DFT results

orthorhombic MnP4O12 (Pbcn) | r2SCAN+U | modulus of elasticity in shear 19 GPa | Young's modulus E 46 GPa
tetragonal LuCuSb2 (P4/nmm) | rev-vdW-DF2 | magnetic moment per atom 0.00 μ_B/atom
tetragonal Cs3Ca2Cl7 (I4/mmm) | diffusion Monte Carlo on cohesion (with LDA's fixed nodes) | cohesive energy E_coh from diffusion quantum Monte Carlo 3.91 eV atom⁻¹
tetragonal YThCo4B4 (P4/mmm) | r²SCAN | average volume per atom 12.2 Å^3/atom
cubic ZrCu5 (F-43m) | r²SCAN | density 8.55 g/cc | energy above the convex hull of competing phases 1 meV/atom | cohesive energy Ec 4.33 eV atom⁻¹ | DOS at EF 0.63 per eV per atom
tetragonal YRu2Si2 (I4/mmm), spin polarization neglected | r²SCAN | density 6.97 g/cc | cohesive energy Ec 6.18 eV atom⁻¹ | DOS at EF 0.421 per eV per atom
tetragonal Ag2MgSnTe4 (I-42m) | r2SCAN+rVV10 | modulus of elasticity in shear 12 GPa | Young's modulus E 33 GPa
tetragonal Hg3BeS4 (I-42m) | r2SCAN+rVV10 | modulus of elasticity in shear 21 GPa | Young's modulus E 57 GPa
cubic NaSbF6 (Fm-3m) | r2SCAN, harmonic | lowest zone-centre optical mode frequency calculated with r2SCAN (negative if imaginary) -31 cm-1 | highest zone-centre mode frequency from r²SCAN, neglecting LO–TO splitting 654 cm-1 | r2SCAN minimum phonon frequency ω_min over cell-doubling modes (< 0 if imaginary) -31 cm-1 | wavenumber of the largest imaginary mode at the r²SCAN level (written as negative, 0 if absent) -31 cm-1 | r²SCAN maximum phonon frequency ω_max 698 cm-1
K2NiF4-type K2CoF4 | HSE | calculated bandgap energy 5.05 eV
cubic Li3HgN (Pm-3m) | r²SCAN | ΔHf -0.34 eV atom⁻¹
orthorhombic Na2ZnSn3 (Pmc2_1) | HSE | calculated bandgap energy 0.00 eV
monoclinic SiTeS(10-1) slab (C2/m) | r2SCAN+rVV10 | γ_surf 0.13 J m-2
Laves phase Ti2Ni3Si | r²SCAN | modulus of elasticity in shear 108 GPa | Young's modulus E 273 GPa
rhombohedral Co4Ga3Ge (R3) | r²SCAN | average volume per atom 12.2 Å^3/atom
orthorhombic NaCa2Cl5 (Cmcm), ion: Na, by: vacancy, directions: 1 | a learned potential (on structures that it relaxed and DFT didn't) | Na vacancy migration barrier along the lowest-energy path (machine-learning potential) 0.33 eV
cubic ZrTiCo2 (Fm-3m) | r²SCAN | bulk modulus B0 142 GPa
cubic AlSb | r2SCAN+rVV10 | modulus of elasticity in shear 32.3 GPa | Young's modulus E 81.5 GPa; vs lab value: shear modulus 31.1 GPa (zincblende, isotropic polycrystal average), Young's modulus 79.4 GPa (zincblende, isotropic polycrystal average)
monoclinic GeAsSe(100) slab (C2/m) | r2SCAN+rVV10 | γ_surf 0.19 J m-2
B2O3-II | derived from r2SCAN and from diffusion Monte Carlo on cohesion (with LDA's fixed nodes) | E_coh/V (DMC) 0.902 eV/Å³
trigonal YCu2P2 (P-3m1) | r²SCAN | bulk modulus B0 111 GPa
orthorhombic Nb4V2Si5(121) slab (Ibam) | r²SCAN | WF 4.16 eV
tetragonal Ag2BeSnTe4 (I-42m) | r²SCAN | density 5.84 g/cc | energy above the convex hull of competing phases 33 meV/atom | cohesive energy Ec 2.94 eV atom⁻¹
tetragonal HfFe4As2 (P4_2/mnm) | r²SCAN | density 9.42 g/cc | energy above the convex hull of competing phases 91 meV/atom | cohesive energy Ec 4.67 eV atom⁻¹ | DOS at EF 0.59 per eV per atom
monoclinic SrAl2Se4 (C2/c) | r²SCAN | magnetic moment per atom 0.00 μ_B/atom
FeIr (Pm-3m) | r²SCAN | magnetic moment per atom 0.00 μ_B/atom
cubic Mg2FeH6 (Fm-3m) | HSEsol | calculated minimum direct band gap 4.14 eV | density 2.93 g/cc; vs lab value: density 2.72 g/cm³
InGeO3 (P-31m) | r²SCAN | average volume per atom 14.6 Å^3/atom
FeO (C2/c) | HSE | calculated bandgap energy 2.00 eV
ThNi2 (P6/mmm) | r²SCAN | density 10.68 g/cc | cohesive energy Ec 5.45 eV atom⁻¹ | DOS at EF 1.08 per eV per atom
RbBiO2 (C2/c) | AFQMC on cohesion (with the RPA's size correction) | auxiliary-field QMC cohesive energy E_coh 3.679 eV atom⁻¹ | relative correlation contribution to the cohesive energy 59 %
orthorhombic MoMn2B4 (Immm) | r²SCAN | magnetic moment per atom 0.61 μ_B/atom